* bare (10-10) surface of GaN, band of the symmetric C-H stretch of CH3 bonded to N (2 modes per cell) at the reacting site after the step SiMe3(NMe2) → SiMe3* + NMe2*, 1.0 nm² per periodic cell: PBEsol (remark: the product may have lower forms) intensity-weighted average harmonic wavenumber 2845 1/cm
* ZB gallium monoarsenide, Mg-on-Ga substitution neighboring a N-on-As substitution, charge state -1: r2SCAN Ga Bader charge averaged over 3 atoms located 2.5 Å from the center of the defect 0.88 e, As Bader charge averaged over 3 atoms located 3.3 Å from the center of the defect -0.90 e, As Bader charge averaged over 5 atoms located 4.0 Å from the center of the defect -0.68 e, Ga Bader charge averaged over 5 atoms located 4.3 Å from the center of the defect 0.65 e, As Bader charge averaged over 3 atoms located 4.7 Å from the center of the defect -0.68 e
* substitutional N on an O site near the amorphous HfO2/amorphous In3GaZn2O8 interface, 2.6 Å from interface 1 in a-In3GaZn2O8, coordinated by 3 In and 1 Zn: r2SCAN (remark: one site in one model; a metastable level in HSE06; the glass itself may hold the carrier; includes a wider rearrangement of the stack; not converged with the cell's size; its depth differs with its charge; the same calculation in HSE06 missed its lab check) E_t − E_v (+4/+3), a-In3GaZn2O8 1.12 eV
* α-cristobalite SiO2(101) with 4.9 single silanols per nm², reaction O-Sb(OEt)2* + H → O-Sb(OEt)* + EtOH (ligand's removal by a hydrogen atom; following O-H* + Sb(OEt)3 → O-Sb(OEt)2* + EtOH; the grafted Sb is bonded to one O of the surface), 1.63 nm² cell: RPBE//r2SCAN+rVV10 (remark: not checked against measurements) reactant adsorption energy (negative if bound) 0.07 eV, reaction energy from separated reactants to separated products -1.47 eV, reaction energy for the lowest-energy site found, between separated reactants and separated products -1.41 eV, reaction energy from separated reactants to adsorbed products, before desorption -1.65 eV, desorption energy of the gaseous product 0.19 eV
* As vacancy near the Al2O3/In-terminated InAs(001) interface, 2.0 Å deep in InAs, measured from interface 1 (upper cation-terminated (001) face of InAs against Al2O3), 4 In neighbours: HISS (remark: one site in one model; one charge is only metastable; includes a wider rearrangement of the stack; the defect moves or rebonds away from this site; the same calculation in HSE06 missed its lab check) thermodynamic charge-state transition energy (-1/-2) from the valence band top of InAs 1.93 eV
* interstitial H in amorphous In-Ga-Zn oxide (In:Ga:Zn = 3:1:1), 168-atom sample no. 8: DD-PBE0 + transition-state theory with r2SCAN prefactors (remark: a learned potential made the glass; the activation energy is too high, to judge by measurements) log10 of the defect diffusion coefficient in cm²/s for charge state +1 at 100 °C -19.9, log10 of the defect diffusion coefficient in cm²/s for charge state +1 at 200 °C -15.8, log10 of the defect diffusion coefficient in cm²/s for charge state +1 at 300 °C -13.1
* bare ruthenium (0001) substrate, band of the skeletal bend at C bonded to O and W (mixed with the skeletal bend at C bonded to O, two Ru and W; skeletal bend at W bonded to five C and four Ru; the lower in wavenumber of 2 such; 2 modes per cell) at the reacting site after the step W(CO)6 → W(CO)5* + CO*, 1.0 nm² per periodic cell: PBEsol (remark: such values missed their lab check in r2SCAN+rVV10; the product may have lower forms) intensity-weighted average harmonic wavenumber 363 1/cm
* β-PbF2(111), ligand transfer F* + SiHCl(CH3)2 → Cl* + SiHF(CH3)2, which hands Cl to a top Pb atom (originally bonded to 7 F), 1.35 nm² cell: RPBE//r2SCAN+rVV10 (remark: not checked against measurements; may include a rearrangement of the surface; other bonds change too) reaction energy from the most strongly bound state found to the separated products 0.06 eV